(0001)-oriented α-phase Al2O3 (initially adsorbate-free) with 2 Br substituted per O removed, at 0.7 O removed per nm², reaction O(surface) + Br2(g) → 2 Br(surface) + 1/2 O2(g), surface area of 1.37 nm² per cell by RPBE//r²SCAN+rVV10 (remark: not checked against measurements) -> mean reaction energy (from zero up to this coverage) -0.53 eV
previously adsorbate-free (10-10) face of GaN loaded with 3.0 HCl per square nanometer, reaction HCl(g) → HCl(surface, split or whole), surface area of 0.99 nm² per cell by r²SCAN+rVV10 (remark: not checked against measurements) -> mean reaction energy (from zero up to this coverage) -3.22 eV, mean reaction energy (from 2.0 per nm² up to this coverage) -2.97 eV
α-quartz SiO2(0001) after exchange of 1.4 O/nm² for Cl at a Cl:O ratio of 2:1, starting from the bare siloxane termination, reaction O(surface) + Cl2(g) → 2 Cl(surface) + 1/2 O2(g), surface area of 1.44 nm² per cell by HSE06//r²SCAN+rVV10 (remark: not checked against measurements; a rebuilt layer, which a real surface needn't reach) -> mean reaction energy (from zero up to this coverage) 1.03 eV
reconstructed hydroxylated hexagonal La2O3(0001) with OH groups after adsorption of 1.7 HCl/nm², reaction HCl(g) → HCl(surface, split or whole), surface area of 1.20 nm² per cell by rev-vdW-DF2//r²SCAN+rVV10 (remark: not checked against measurements; a rebuilt layer, which a real surface needn't reach) -> mean reaction energy (from zero up to this coverage) -2.13 eV, mean reaction energy (from 0.8 per nm² up to this coverage) -2.02 eV
Si(111), with one H on each top Si atom, after adsorbing 5.2 HCl per nm², reaction HCl(g) → HCl(surface, split or whole), 1.15 nm² cell by r²SCAN+rVV10 (remark: this method missed its lab check on metals; a rebuilt layer, which a real surface needn't reach) -> mean reaction energy (from zero up to this coverage) -0.71 eV, mean reaction energy (from 3.5 per nm² up to this coverage) -0.75 eV
initially bare rutile TiO2(110), after adsorbing 0.9 HCl per nm², reaction HCl(g) → HCl(surface, split or whole), 1.15 nm² cell by HSE06//r²SCAN+rVV10 (remark: not checked against measurements; sensitive to the slab's thickness) -> mean reaction energy (from zero up to this coverage) -1.23 eV
AlN(10-10), with one OH on each top Al and one H on each top N, after replacing 2.2 OH per nm² by F, reaction OH(surface) + 1/2 F2(g) → F(surface) + 1/2 O2(g) + 1/2 H2(g), 0.93 nm² cell by r²SCAN+rVV10 (remark: not checked against measurements; the starting surface has a lower form) -> mean reaction energy (from zero up to this coverage) -0.79 eV
amorphous HfO2 with 6.7 × 10¹⁴ OH cm⁻² originally, after conversion of 6.7 × 10¹⁴ cm⁻² of them to Cl, reaction OH(surface) + 1/2 Cl2(g) → Cl(surface) + 1/2 O2(g) + 1/2 H2(g), surface area of 1.20 nm² per cell by r²SCAN+rVV10 (remark: not checked against measurements; a rebuilt layer, which a real surface needn't reach; one patch of a glass that a learned potential made) -> mean reaction energy (from zero up to this coverage) 1.44 eV
H/TiN(100) with 11.2 H atoms nm⁻² adsorbed on the originally clean surface, reaction 1/2 H2(g) → H(surface), surface area of 0.71 nm² per cell by r²SCAN+rVV10 (remark: not checked against measurements; a rebuilt layer, which a real surface needn't reach) -> mean reaction energy (from zero up to this coverage) 0.06 eV, mean reaction energy (from 8.4 per nm² up to this coverage) 0.17 eV
fluorinated (0001) surface of wurtzite ZnO (5.6 bridging fluorine atoms per nm²) after exchanging 0.9 oxygen atoms per nm² for 2 fluorine atoms apiece, reaction O(surface) + 2 HF(g) → 2 F(surface) + H2O(g), surface area of 1.08 nm² per cell by HSE06//r²SCAN+rVV10 (remark: not checked against measurements; a rebuilt layer, which a real surface needn't reach; the polar slab has an unscreened field) -> mean reaction energy (from zero up to this coverage) -1.70 eV
initially pristine (10-10) surface of β-Si3N4 in which 4.5 nitrogen atoms per nm² have each been exchanged for 3 F, reaction N(surface) + 3 HF(g) → 3 F(surface) + NH3(g), surface area of 1.32 nm² per cell by rev-vdW-DF2//r²SCAN+rVV10 (remark: not checked against measurements; a rebuilt layer, which a real surface needn't reach) -> mean reaction energy (from zero up to this coverage) -5.41 eV, mean reaction energy (from 3.0 per nm² up to this coverage) -4.21 eV
diamond(100)(2×1) + 23.7 F/nm², adsorbed on the bare symmetric-dimer surface, reaction 1/2 F2(g) → F(surface), surface area of 1.01 nm² per cell by HSE06//r²SCAN+rVV10 (remark: r2SCAN+rVV10 missed its lab check on metals; a rebuilt layer, which a real surface needn't reach; r2SCAN+rVV10's magnetism here may be an artefact) -> mean reaction energy (from zero up to this coverage) -3.03 eV, mean reaction energy (from 19.8 per nm² up to this coverage) -3.06 eV
Br-adsorbed Pt(111) (θ = 1.2 Br/nm², initially adsorbate-free surface), reaction 1/2 Br2(g) → Br(surface), surface area of 0.80 nm² per cell by rev-vdW-DF2//r²SCAN+rVV10 (remark: r2SCAN+rVV10 missed its lab check; r2SCAN+rVV10's magnetism here may be an artefact) -> mean reaction energy (from zero up to this coverage) -1.54 eV
N-adsorbed Al(111) (θ = 14.5 N/nm², initially adsorbate-free surface), reaction 1/2 N2(g) → N(surface), surface area of 0.83 nm² per cell by rev-vdW-DF2//r²SCAN+rVV10 (remark: r2SCAN+rVV10 missed its lab check; a rebuilt layer, which a real surface needn't reach) -> mean reaction energy (from zero up to this coverage) -2.05 eV, mean reaction energy (from 10.9 per nm² up to this coverage) -2.55 eV
H-adsorbed Ni(111) (θ = 4.8 H/nm², initially adsorbate-free surface), reaction H(g) → H(surface), surface area of 0.62 nm² per cell by RPBE//r²SCAN+rVV10 (remark: r2SCAN+rVV10 missed its lab check; its electronic state is in doubt) -> mean reaction energy (from zero up to this coverage) -2.65 eV
Si0.5Ge0.5(100)-2×1 with one H per dimer atom, post-replacement of 1.6 H/nm² with F, reaction H(surface) + HF(g) → F(surface) + H2(g), surface area of 1.23 nm² per cell by (RPA+rSE)@PBEsol//r²SCAN+rVV10 (remark: r2SCAN+rVV10 missed its lab check on metals; one random arrangement of the alloy) -> mean reaction energy (from zero up to this coverage) -1.16 eV
initially bare amorphous InGaZnO4, after replacing 0.9 O per nm² by 2 Cl each, reaction O(surface) + Cl2(g) → 2 Cl(surface) + 1/2 O2(g), 1.16 nm² cell by HSE06//r²SCAN+rVV10 (remark: not checked against measurements; one patch of a glass that a learned potential made) -> mean reaction energy (from zero up to this coverage) -2.16 eV
hydroxylated β-Ga2O3(010) (initially 5.8 terminal and 5.8 bridging OH/nm²) with 2.9 OH/nm² replaced by F, reaction OH(surface) + 1/2 F2(g) → F(surface) + 1/2 O2(g) + 1/2 H2(g), surface area of 1.37 nm² per cell by rev-vdW-DF2//r²SCAN+rVV10 (remark: not checked against measurements) -> mean reaction energy (from zero up to this coverage) -0.65 eV
O-adsorbed Cu(100) (θ = 15.8 O/nm², initially adsorbate-free surface), reaction H2O(g) → O(surface) + H2(g), surface area of 1.01 nm² per cell by r²SCAN+rVV10 (remark: this method missed its lab check; a rebuilt layer, which a real surface needn't reach; r2SCAN+rVV10's magnetism here may be an artefact) -> mean reaction energy (from zero up to this coverage) 0.89 eV
N-adsorbed Mo(110) (θ = 7.2 N/nm², initially adsorbate-free surface), reaction 1/2 N2(g) → N(surface), surface area of 0.84 nm² per cell by r²SCAN+rVV10 (remark: this method missed its lab check) -> mean reaction energy (from zero up to this coverage) -1.92 eV, mean reaction energy (from 4.8 per nm² up to this coverage) -1.71 eV
hydroxylated bixbyite In2O3(111) (3.4 bridging OH nm⁻²) after exchange of 1.1 OH nm⁻² for Br, reaction OH(surface) + 1/2 Br2(g) → Br(surface) + 1/2 O2(g) + 1/2 H2(g), surface area of 1.78 nm² per cell by rev-vdW-DF2//r²SCAN+rVV10 (remark: not checked against measurements) -> mean reaction energy (from zero up to this coverage) 0.83 eV
hydroxylated m-ZrO2(-111) (4.5 bridging OH/nm²) after adsorption of 6.0 HF/nm², reaction HF(g) → HF(surface, split or whole), surface area of 1.33 nm² per cell by HSE06//r²SCAN+rVV10 (remark: not checked against measurements; a rebuilt layer, which a real surface needn't reach) -> mean reaction energy (from zero up to this coverage) -1.35 eV, mean reaction energy (from 4.5 per nm² up to this coverage) -0.61 eV
4H-SiC(0001), with one H on each top Si atom, after adsorbing 2.0 H per nm², reaction 1/2 H2(g) → H(surface), surface area of 0.98 nm² per cell by r²SCAN+rVV10 (remark: this method missed its lab check on metals; a rebuilt layer, which a real surface needn't reach; on the hexagonally stacked one of this polytype's two terraces) -> mean reaction energy (from zero up to this coverage) 0.70 eV
S-adsorbed Ru(0001) (θ = 11.9 S/nm², initially adsorbate-free surface), reaction 1/2 S2(g) → S(surface), surface area of 0.76 nm² per cell by r²SCAN+rVV10 (remark: this method missed its lab check; a rebuilt layer, which a real surface needn't reach) -> mean reaction energy (from zero up to this coverage) -2.46 eV, mean reaction energy (from 7.9 per nm² up to this coverage) -1.02 eV
hydroxylated rutile SnO2(110), with 4.7 terminal OH and 4.7 bridging OH per nm², after replacing 4.7 OH per nm² by F, reaction OH(surface) + 1/2 F2(g) → F(surface) + 1/2 O2(g) + 1/2 H2(g), surface area of 1.29 nm² per cell by rev-vdW-DF2//r²SCAN+rVV10 (remark: not checked against measurements; sensitive to the slab's thickness) -> mean reaction energy (from zero up to this coverage) -0.47 eV
H-adsorbed Rh(111) (θ = 5.4 H/nm², initially adsorbate-free surface), reaction 1/2 H2(g) → H(surface), surface area of 0.75 nm² per cell by RPBE//r²SCAN+rVV10 (remark: r2SCAN+rVV10 missed its lab check; its electronic state is in doubt; r2SCAN+rVV10's magnetism here may be an artefact) -> mean reaction energy (from zero up to this coverage) -0.36 eV, mean reaction energy (from 4.0 per nm² up to this coverage) -0.36 eV
monolayer MoS2 with 5.7 S per nm² replaced by Cl, reaction S(surface) + HCl(g) + 1/2 H2(g) → Cl(surface) + H2S(g), surface area of 1.40 nm² per cell by r²SCAN+rVV10 (remark: not checked against measurements; a rebuilt layer, which a real surface needn't reach) -> mean reaction energy (from zero up to this coverage) 1.48 eV, mean reaction energy (from 2.9 per nm² up to this coverage) 1.30 eV
initially bare NiAl(110), after adsorbing 17.3 O per nm², reaction O(g) → O(surface), 0.92 nm² cell by r²SCAN+rVV10 (remark: this method missed its lab check; a rebuilt layer, which a real surface needn't reach; r2SCAN+rVV10's magnetism here may be an artefact) -> mean reaction energy (from zero up to this coverage) -7.01 eV